Calculated properties

Calculations on the thermal ALD cycle Ir(CH2CHCH2)3 / purge / CH3CH(CH3)OH / purge for Ir on Ir(111) (doses: 10 Pa for 2 s then 100 Pa for 10 s, with 5 s purges) with a mean-field microkinetic model on r2SCAN+rVV10//rev-vdW-DF2 (worse than guessing on published processes) (remark: this model missed its lab check; the precursor already loosens a ligand as it lands; the model has no sink for the precursor's carbon, so any that stays limits growth; no growth of Ir, with solid C favoured; that may be false, as this functional puts deposition too far uphill; not yet steady) yield a net Ir growth per cycle (100 °C) of 0.00 atoms/nm².
With a mean-field microkinetic model on RPBE//rev-vdW-DF2 (worse than guessing on published processes), we obtain for IrSi deposition on the Si-terminated (011) face of IrSi (indexed with b < a < c) by thermal ALD with successive exposures to IrH(PF3)4 and SiH2I2 (doses: 10 Pa for 2 s then 100 Pa for 10 s, with 5 s purges) (remark: this model missed its lab check; growth from the precursor alone may be false; saturation is unsure, as dense layers rebuild the surface; no growth of IrSi; that may be false, as this functional puts deposition too far uphill) a net Ir growth per cycle (300 °C) of 0.00 atoms/nm², a net Si growth per cycle (300 °C) of 0.00 atoms/nm², a net Ir growth per cycle (400 °C) of 0.00 atoms/nm² and a net Si growth per cycle (400 °C) of 0.00 atoms/nm².